Calculations on ordered In0.2Ga0.8Sb in Imm2 with r2SCAN (remark: doubtful: the gap is so narrow that the bands may be inverted) yield a hole mass (harmonic mean over directions) of 0.044 m_e.
Calculations on Tl2HgSnS4 in C2 with GLLB-SC yield a hole mass (harmonic mean over directions) of 0.743 m_e.
With LDA, we obtain for a free-standing 2D crystal of Ca2HgBr6 in C2/m (4 layers) (remark: doubtful) a hole mass (harmonic mean over directions) of 0.791 m_e.
With rVV10, we obtain for a sheet of SiBiTe3 in P-31m (1 layer) a hole mass (harmonic mean over directions) of 0.799 m_e.
With PBEsol, we obtain for PtSiS in Pca21 a hole mass (harmonic mean over directions) of 0.389 m_e, a shear modulus (Hill average) of 89.20 GPa, a Young's modulus (Hill average) of 226.9 GPa, a Poisson's ratio (Hill average) of 0.272 and a longitudinal speed of sound in a polycrystal of 5.676 km/s.
With MS-PBEl, we obtain for Al4P3As in P3m1 a hole mass (harmonic mean over directions) of 0.399 m_e.
Calculations on PbSn2Se2Te in P3m1 with r2SCAN yield a hole mass (harmonic mean over directions) of 0.136 m_e.
Calculations on Cs3RbAu2P2 in Pm with HSE06 yield a hole mass (harmonic mean over directions) of 0.987 m_e.